Formula	Space group	System	Method	Volume [Å^3/atom]
tetragonal TaNaLi₂S₄	P-42m, No. 111	biaxially strained by +3% in the (001) plane	DFT (LDA)	31.0